| compound | space group | system | theory | remark | result |
|---|---|---|---|---|---|
| Nb10FeRe | I4/mmm | - | TM | - | density of states within about 0.4 eV of the Fermi level 0.986 states/eV per atom; spin polarisation near the Fermi level 2.02 %; largest spin moment on one atom 1.524 μB |
| B2 rhodium aluminide | Pm-3m | uniaxial strain ε = +2% along [110] | DFT-HSE06 | - | lowest optical phonon at the zone centre (negative if imaginary) 258.4 cm⁻¹ |
| CuAuRb₂Se₂ | C2/m | - | DFT-HSE06 | - | density 4.588 g/cm³; mean distance to the nearest neighbour 2.714 Å; lattice constant a 15.36 Å; lattice constant b 5.185 Å; lattice constant c 5.359 Å; β of the conventional cell 90.79 ° |
| Pd₄Ca₂SiGeAs₂ | Amm2 | - | vdW-DF-cx | - | computed band gap 0.00 eV |
| AlGa₆InN₈ | P-42m | - | DFT-HSE06 | - | computed smallest direct gap 2.800 eV |
| CaGe4O9 | C2 | +0.5% biaxial strain in the (010) plane | DFT-r2SCAN | - | longest distance from Ca to its first shell of neighbours 2.581 Å; strain normal to the (010) plane -0.469 % |
| Na₂Cs₂STe | P4mm | - | DD-RSH-CAM | - | computed band gap 3.63 eV |
| Zn₂PtMg₃ | P4/mmm | - | DFT-r2SCAN | - | resistivity times mean free path, ρλ (along c) 14.74 10⁻¹⁶ Ω m² |
| Sr₄SeTe₃ | Cmmm | - | WC | - | hole mass (harmonic mean over directions) 0.372 m_e |
| Cd₂Li₂PSb | R3m | - | DFT (LDA) | - | formation energy -0.37 eV/atom |
| Pd5SnSi | P4/mmm | - | vdW-DF | - | computed band gap 0.00 eV |
| IrC | P6₃/mmc | cell parameters taken from IrB | DFT-r2SCAN | doubtful | mean Fermi velocity 3.426 10⁵ m/s |
| Zn₄Au₄Y₂CaSr | C2/m | biaxially strained by +2.4% in the (001) plane, cell otherwise fixed | HISS | - | energy relative to the unstrained cell 10.88 meV/atom; mean in-plane stress, positive in tension 3.033 GPa |
| Hg₃La₂Ba | P4/mmm | - | DFT (LDA) | - | density of states within about 0.2 eV of the Fermi level 1.038 states/eV per atom |
| CdHgS2 | I-42d | - | DFT-r2SCAN | doubtful | mean electronic relative permittivity 7.373; long-wavelength refractive index (mean over directions) 2.715 |
| Hf₃ScN₄ | Cmmm | - | DFT-r2SCAN | - | volume 11.5 Å³/atom |